DFT results

dimer-reconstructed Si(100)-(2×1) surface with each dimer atom capped by one Cl, etch step Cl(g) → Cl (on the site's own Si), with the surface's Ge-Si (the named bond) parted (the first reaction of Cl• near the Si-Ge back bond of (*Ge)(*Si)SiCl2; once the site has reacted with 1 Cl2; Ge in place of one of the site's Si neighbours), 1.18 nm² surface cell | HSE06-D3(BJ)//r2SCAN+rVV10 with a ωB97M-V cluster correction (remark: not checked against measurements; includes the strain of a crowded layer; without the halogen atom's spin-orbit coupling) | adsorption energy of the unreacted molecule (negative = exothermic) -0.20 eV